Simulation summary

When ZnAlNO (100) in Pca21 (13.7 Å film) is calculated with LDA+U, the calculated direct gap E_g,dir is 1.822 eV.

We ran HSE on a neutral Ge-on-Sn antisite defect (site 2 of 4) in Sn4Ge3Si5 in Pmm2 (24-atom cell) and found that its near-Fermi-level density of states (DOS, window half-width ≈ 0.4 eV) is 0.033 states/eV per atom.